Calculated properties

crystal  space group  theory  remark  highest zone-center phonon frequency [cm-1]
CaCoF₄ (calcium cobalt fluoride)  I4₁/a, no. 88  MACE-MPA-0 (machine-learned potential)  without LO-TO splitting  452
Cs2MgBr4  I4/mmm  DFT (PBEsol)  without LO-TO splitting  227